First-principles data

## Ba6Cu5O15 [R32]
PBEsol+DMFT results
largest lasting moment of a d shell in the paramagnet: 0.817 μB
largest instantaneous moment of a d shell: 0.978 μB